Relaxed structures from a DFT study of Ga on Hf's site near the interface of amorphous HfO2 on amorphous In3GaZn2O8

They can include metastable forms and reference structures, such as a clean host or a free molecule. Learned potentials proposed many of the starting structures, and made any amorphous part.

A periodic cell (Ga21Hf79In60O320Zn40, net moment 1 μB), relaxed in HSE06:
520
Lattice="11 11 0 -11 11 0 0 0 26.6804" pbc="T T T"
O 4.342 5.777 0.318
In 1.717 9.241 0.268
O 4.34 16.79 0.327
In 1.719 20.246 0.262
O -5.95 11.027 0.524
O 5.041 11.032 0.534
O -7.522 8.294 0.717
O 3.479 8.286 0.714
Ga 0.832 4.074 0.753
Ga 0.83 15.078 0.756
O -0.492 5.392 0.919
O -0.492 16.397 0.913
In -1.355 1.82 0.956
In -1.368 12.826 0.955
O 0.408 7.783 1.117
Zn -5.922 12.883 1.109
Zn 5.064 12.889 1.113
O 0.406 18.788 1.111
O -3.964 5.308 1.429
Zn -4.099 7.392 1.42
Zn 6.9 7.397 1.42
O -3.968 16.309 1.423
O -3.576 9.681 1.475
O 7.431 9.674 1.465
O -2.146 7.358 1.565
O -2.146 18.357 1.553
In -1.393 9.4 1.794
In -1.388 20.399 1.789
O 0.607 2.585 1.913
O 0.696 10.212 1.899
In -9.087 11.944 1.925
In 1.899 11.942 1.942
O 0.602 13.591 1.914
O 0.701 21.218 1.893
O 1.942 5.066 1.963
In -6.144 9.525 1.961
In 4.847 9.523 1.961
O 1.939 16.071 1.967
In 3.661 6.527 2.098
In 3.66 17.534 2.107
Zn -3.783 11.41 2.335
Zn 7.215 11.414 2.304
In -2.103 16.279 2.349
In -2.1 5.274 2.358
Ga 0.733 6.459 2.403
O -7.431 13.152 2.441
O 3.558 13.155 2.441
Zn -5.057 15.135 2.448
Zn 5.939 15.136 2.446
Ga 0.732 17.467 2.4
O -1.764 11.416 2.483
O 9.236 11.412 2.483
O -4.545 13.289 2.511
O 6.449 13.289 2.514
O -1.82 3.212 2.775
O -5.621 7.632 2.759
O 5.377 7.63 2.753
O -1.823 14.218 2.766
O -7.888 10.413 2.923
O 3.107 10.409 2.926
Zn 3.026 3.822 3.269
O 2.12 7.364 3.259
Zn 3.024 14.825 3.273
O 2.114 18.371 3.262
O 4.606 5.043 3.438
O 4.605 16.045 3.442
O -5.24 10.707 3.564
O 5.763 10.709 3.55
O -0.51 5.989 3.657
In 1.52 9.251 3.695
O -0.512 16.988 3.652
In 1.523 20.262 3.694
O -0.757 9.105 3.885
Zn -6.803 11.843 3.866
Zn 4.202 11.845 3.855
O -0.753 20.102 3.879
In 0.008 3.338 4.01
Zn 7.77 13.445 3.973
Zn -3.224 13.457 3.972
In 0.004 14.351 4.003
O -3.107 5.633 4.245
O -3.112 16.635 4.236
O 0.656 1.273 4.322
O 0.655 12.282 4.311
In -1.068 11.123 4.527
In 9.93 11.117 4.53
In -5.246 6.588 4.669
In 5.751 6.588 4.662
In -1.78 7.396 4.673
In -1.78 18.396 4.671
O 1.849 3.999 4.752
O 1.846 15 4.757
O -3.737 8.107 4.877
O 7.263 8.105 4.865
O -3.003 11.688 4.938
O 7.997 11.68 4.943
In -4.382 9.944 5.342
In 6.613 9.941 5.327
O -7.539 12.302 5.533
O 3.456 12.312 5.515
O -1.201 3.669 5.641
O -1.21 14.671 5.632
O 3.812 6.906 5.673
O -9.171 9.317 5.745
O 1.823 9.296 5.742
O -3.945 14.109 5.678
O 7.062 14.1 5.684
O 3.812 17.915 5.675
Ga -2.912 4.657 5.855
Ga -2.918 15.666 5.85
In 2.592 5.255 6.225
In 2.591 16.263 6.226
O -6.27 9.707 6.344
O 4.719 9.706 6.324
In -9.482 12.075 6.271
In 1.513 12.105 6.26
O -4.686 5.521 6.356
O -4.69 16.527 6.352
Ga -7.669 8.476 6.521
Ga 3.328 8.467 6.515
O -0.368 11.017 6.532
O 10.625 11.009 6.539
O -1.109 7.906 6.555
O -1.113 18.915 6.551
Ga -6.743 11.403 6.95
Ga 4.243 11.401 6.924
In -3.38 12.444 6.944
Zn -5.494 14.605 6.888
Zn 5.505 14.597 6.884
Zn 0.299 9.158 6.983
In 7.613 12.426 6.95
Zn 0.303 20.154 6.989
O -3.561 10.379 7.214
O 7.419 10.363 7.207
O -5.433 12.583 7.413
O 5.556 12.571 7.402
O -2.187 16.307 7.441
O 3.832 4.268 7.502
O -2.187 5.29 7.456
O 1.012 5.486 7.492
O 3.832 15.268 7.497
O 1.006 16.493 7.485
In -0.433 3.945 7.67
In -0.443 14.955 7.662
O 0.839 2.22 7.927
Ga -1.849 7.019 7.944
O -8.27 11.262 7.938
O 2.719 11.271 7.916
O 0.839 13.237 7.92
Ga -1.859 18.036 7.941
O -1.934 2.296 8.076
O -1.932 13.306 8.073
Zn -4.64 6.046 8.179
O 2.795 8.099 8.243
Zn -4.652 17.062 8.173
O 2.784 19.104 8.243
In -0.721 11.571 8.571
In 10.287 11.564 8.581
O -3.459 7.539 8.738
O 7.53 7.55 8.739
O -4.668 15.1 8.821
O 6.331 15.075 8.816
O 0.457 9.755 8.869
O 0.461 20.753 8.876
Zn 1.467 6.7 8.985
Zn 1.463 17.704 8.982
In -3.954 9.634 9.091
In 7.023 9.658 9.092
O -0.592 7.001 9.294
O -0.596 18.015 9.285
Zn -5.554 12.34 9.432
Zn 5.422 12.322 9.419
Zn -8.874 12.912 9.368
Zn 2.129 12.919 9.354
In 2.6 9.769 9.531
In 4.296 15.467 9.547
In 4.301 4.461 9.552
In -8.414 9.761 9.55
O -5.921 10.409 9.566
O 5.007 10.39 9.573
O 9.026 10.033 9.741
O 7.287 12.24 9.745
In -2.988 3.34 9.762
O -0.975 4.214 9.795
O -5.738 6.414 9.835
O 5.254 6.424 9.833
O -1.976 10.053 9.753
O -3.697 12.332 9.795
In -2.989 14.383 9.794
O -0.985 15.235 9.783
O -7.019 13.448 9.891
O 3.982 13.454 9.885
O 2.652 16.652 10.248
O 2.654 5.639 10.263
Ga -0.511 8.789 10.261
Ga -0.515 19.792 10.273
O -0.585 1.176 10.536
O -0.582 12.203 10.518
O 1.321 8.028 10.713
O 2.311 11.437 10.739
O 1.301 19.033 10.736
Ga -1.207 5.882 10.782
O -8.7 11.435 10.754
Ga -1.207 16.906 10.773
In -4.009 7.031 10.997
In 6.988 7.048 10.988
In 3.76 7.172 11.146
O 1.648 2.953 11.195
O -2.999 5.248 11.173
O -4.332 9.054 11.176
O 6.632 9.066 11.157
O 1.658 13.959 11.186
O -2.992 16.272 11.195
In 3.766 18.171 11.157
O -1.844 7.642 11.32
In -2.47 11.609 11.284
In 8.516 11.557 11.272
O -1.853 18.659 11.317
O -7.401 9.15 11.474
O 3.564 9.141 11.538
Ga -5.814 10.121 11.527
Ga 5.152 10.123 11.536
In -0.394 3.012 11.586
In -0.375 14.031 11.569
O -2.494 2.688 11.785
Zn 0.75 11.366 11.834
O -2.452 13.745 11.847
Zn -10.253 11.349 11.867
In -7.444 12.9 11.925
In 3.554 12.918 11.919
In 2.042 4.762 12.126
O -0.217 9.674 12.08
O -6.937 15.049 12.127
O 4.034 15.06 12.121
In 2.024 15.785 12.115
O -0.117 16.223 12.134
O -0.229 20.663 12.127
O -0.129 5.214 12.169
O -5.572 11.878 12.229
O 5.416 11.88 12.223
O 5.393 6.747 12.548
O -5.589 6.734 12.554
In 1.295 8.308 12.788
In 1.235 19.233 12.824
Zn -2.985 4.192 12.914
O 8.048 10.671 13.045
Zn -2.848 15.283 12.985
In -1.907 8.779 13.07
O -2.919 10.706 13.054
O -0.165 12.495 13.144
O 2.649 17.607 13.128
In -1.892 19.736 13.111
O -0.175 1.506 13.161
O 2.579 6.588 13.171
Ga 5.014 5.081 13.271
Ga 4.937 16.102 13.296
O -8.378 12.002 13.574
O 2.615 12.026 13.568
O -5.805 9.847 13.655
O 5.19 9.859 13.676
O 6.367 15.122 13.836
O -4.529 15.159 13.844
O -0.327 7.477 13.854
O -0.349 18.385 13.889
O 1.226 3.926 13.958
Zn -5.165 8.036 13.995
Zn 5.85 8.05 13.993
O 1.18 14.983 13.951
O 7.699 7.716 14.117
O -3.295 7.759 14.118
Hf -4.649 11.415 14.212
Hf 6.349 11.424 14.2
Ga 0.003 16.553 14.177
Zn -7.634 10.339 14.317
Zn 3.35 10.372 14.321
O -1.824 4.593 14.419
Hf -0.044 5.568 14.366
O -1.702 15.816 14.543
O 2.222 8.762 14.646
Hf 1.174 13.079 14.648
O 2.196 19.764 14.65
Hf 1.188 2.023 14.687
Zn -1.213 11.68 14.675
Zn 9.775 11.74 14.693
O 4.313 5.294 14.991
O 4.244 16.283 15.026
O -5.756 12.949 15.108
O 5.202 12.941 15.109
Hf 3.121 6.987 15.332
Hf 3.037 17.969 15.345
O 0.479 10.925 15.384
O -10.522 10.964 15.395
O -2.942 11.511 15.402
O 8.056 11.513 15.385
Zn -2.724 6.721 15.575
O -0.578 13.402 15.621
Zn -2.709 17.668 15.558
O -0.559 2.452 15.663
O -6.18 7.964 15.667
O 4.862 7.988 15.683
O 1.233 17.014 15.728
O 1.47 5.915 15.815
Hf -5.17 14.93 15.801
Hf 5.79 14.914 15.797
O -1.005 5.954 16.249
O -5.165 10.753 16.159
O 5.859 10.784 16.179
O -8.534 13.382 16.229
O 2.441 13.354 16.22
O -7.884 10.721 16.275
O 3.125 10.702 16.286
Hf -1.75 3.869 16.438
O -4.087 5.478 16.394
O 7.457 13.845 16.419
O -3.466 13.892 16.417
Hf -1.649 14.867 16.412
O -4.148 16.529 16.427
Hf -9.638 9.743 16.658
Hf 1.365 9.739 16.671
Hf -6.668 12.22 16.829
Hf 4.322 12.212 16.841
O -1.305 17.006 16.808
O -3.373 7.951 17.065
O 7.589 8.014 17.052
Hf -5.215 8.93 17.172
Hf 5.777 8.983 17.188
O 2.463 18.787 17.247
O 2.466 7.827 17.266
Hf 7.77 11.943 17.32
Hf -3.202 11.971 17.323
O -6.351 14.414 17.349
O -0.221 8.304 17.384
O 4.58 14.424 17.353
O -0.185 19.345 17.37
O 0.138 4.128 17.597
Hf 0.633 6.428 17.636
O 0.173 15.094 17.576
Hf 0.621 17.438 17.65
O -1.538 10.724 17.683
O 9.452 10.708 17.658
Hf 2.021 3.328 17.908
Hf 2.073 14.322 17.9
O -1.756 2.102 18.236
O -2.364 4.682 18.215
O -2.331 15.72 18.203
Hf -1.978 8.836 18.344
O -5.056 12.289 18.298
O 5.927 12.299 18.314
O -1.738 13.131 18.262
Hf -4.001 17.144 18.343
Hf -1.96 19.82 18.306
Hf -3.923 6.039 18.353
O -5.694 7.401 18.434
O 5.302 7.421 18.449
O -6.513 9.896 18.516
O 4.474 9.921 18.541
O -3.791 10.044 18.507
O 7.207 10.064 18.533
O -9.713 10.691 18.463
O 1.289 10.689 18.475
O 2.178 5.196 18.71
O -7.636 12.892 18.669
O 3.364 12.873 18.68
O 2.179 16.198 18.701
O 0.899 2.151 19.121
O 0.917 13.162 19.132
Hf -0.516 0.578 19.215
Hf -0.499 11.579 19.232
O -4.956 15.798 19.301
O 5.976 15.811 19.317
Hf -0.948 3.695 19.43
Hf -7.374 8.153 19.397
Hf 3.597 8.174 19.409
Hf -5.754 14.001 19.436
O -0.312 5.895 19.508
O -2.651 7.213 19.501
Hf 5.236 14.003 19.455
Hf -0.848 14.678 19.462
O -0.297 16.856 19.531
O -2.647 18.212 19.489
O 1.506 18.73 19.746
O 1.504 7.742 19.765
O -0.982 9.512 19.997
Hf -5.108 10.696 20.017
Hf 5.898 10.709 20.041
O -0.983 20.507 19.975
Hf -8.506 11.686 20.076
Hf 2.506 11.682 20.099
O -4.173 13.437 20.505
O 6.823 13.45 20.516
Hf 1.53 5.793 20.632
Hf 1.548 16.799 20.638
O -1.167 1.957 20.695
O -2.287 4.514 20.729
O 3.632 6.573 20.651
O -8.288 9.726 20.737
O -6.483 12.042 20.712
O 4.517 12.051 20.734
O -1.139 12.954 20.713
O -2.265 15.481 20.69
O 3.632 17.568 20.662
O 2.717 9.722 20.755
O -5.939 9.033 20.899
O 5.069 9.042 20.913
O 0.486 4.008 21.031
O -10.365 11.201 20.993
O 0.646 11.194 21.008
Hf -1.696 6.354 21.136
O -6.694 14.703 21.135
O 0.525 14.992 21.055
Hf -1.698 17.335 21.121
Hf 0.7 9.087 21.202
O 4.296 14.698 21.157
Hf 0.698 20.09 21.18
O -3.691 10.629 21.38
O 7.312 10.647 21.405
O -8.695 12.937 21.707
O 2.31 12.923 21.731
O 0.107 6.992 21.886
O 0.104 17.987 21.874
Hf -3.499 14.492 21.982
Hf 7.493 14.496 22
Hf 0.321 2.158 22.068
O -2.951 7.615 22.106
Hf 0.334 13.139 22.102
O -2.946 18.606 22.096
Hf 4.395 5.5 22.226
Hf 4.396 16.501 22.241
O -4.587 5.216 22.393
O -4.584 16.213 22.371
O 2.261 5.646 22.53
O 2.264 16.649 22.541
Hf 3.906 9.148 22.607
Hf -7.102 9.151 22.594
Hf -6.842 13.155 22.641
Hf -2.791 9.53 22.668
Hf 8.215 9.52 22.663
Hf 4.16 13.156 22.664
O 1.966 8.57 22.829
O -0.774 9.41 22.801
O 1.961 19.573 22.814
O -0.769 20.41 22.788
O -2.142 16.342 23.05
O -2.139 5.362 23.077
O -6.793 11.046 23.114
O 4.21 11.044 23.127
O -4.8 13.367 23.245
O -2.101 2.619 23.276
O -6.208 7.384 23.271
O 4.801 7.377 23.269
O 6.199 13.367 23.263
O -2.1 13.617 23.274
O 4.041 4.053 23.627
O 4.041 15.056 23.645
O 0.602 0.686 23.713
O 0.607 11.679 23.731
O 0.426 3.256 23.812
Hf -3.726 6.59 23.805
Hf 1.352 6.871 23.822
O 0.43 14.251 23.828
Hf -3.726 17.581 23.79
Hf 1.353 17.88 23.82
O -2.379 10.918 24.245
O 8.622 10.91 24.247
O 7.291 8.64 24.262
O -3.715 8.651 24.269
Hf -1.282 15.221 24.549
Hf -1.279 4.219 24.55
O -7.787 12.837 24.554
O 3.215 12.831 24.571
Hf -0.487 10.253 24.696
Hf -3.46 12.708 24.664
Hf 7.546 12.702 24.671
Hf -0.479 21.256 24.681
O -7.25 9.216 24.844
O 3.758 9.209 24.849
O -0.06 5.916 24.91
O -4.86 11.201 24.934
O 6.143 11.198 24.946
O -0.06 16.917 24.899
O -5.238 5.817 25.003
O 5.767 5.807 24.994
O 2.818 6.312 25.037
O 2.813 17.322 25.047
O 0.591 8.512 25.243
O 0.597 19.515 25.236
Hf 1.172 1.911 25.252
Hf -6.867 11.131 25.261
Hf 4.133 11.125 25.272
Hf 1.174 12.906 25.272
O -2.964 3.512 25.476
O -2.576 6.249 25.482
O -2.964 14.513 25.474
O -2.566 17.237 25.46
Hf 3.851 4.34 25.596
Hf -6.504 7.408 25.589
Hf 4.5 7.397 25.586
Hf 3.848 15.352 25.612
Hf -3.702 9.909 26.081
Hf 7.308 9.897 26.072
O -0.144 0.577 26.185
O -0.404 3.126 26.207
O -1.7 9.158 26.219
O -0.151 11.577 26.197
O -0.409 14.128 26.211
O -1.692 20.154 26.211
O 2.163 3.52 26.275
Zn -4.238 4.69 26.306
O 2.162 14.521 26.283
Zn -4.242 15.685 26.303
Hf -0.968 7.115 26.366
O -5.735 14.19 26.4
O 5.263 14.205 26.418
Hf -0.967 18.116 26.357
O -8.615 11.303 26.502
O 2.379 11.296 26.51
O -4.952 8.314 26.56
O 6.052 8.309 26.551
O -3.042 11.971 26.617
O 7.965 11.967 26.623
